First-principles data

We ran DD-PBE0 on HSE06 geometries on the N_As-V_Ga complex in zinc-blende GaAs (space group F-43m) (charge -2, spin 1/2, about C1 symmetry, nucleus: As with 4 Ga at 2.45 to 2.50 Å, 4.16 Å from the atom with the most spin) and found that its quadrupole coupling eQVzz/h of ⁷⁵As is 13.4 MHz and its net spin on the atom (in its Voronoi cell) is 0.041 electrons.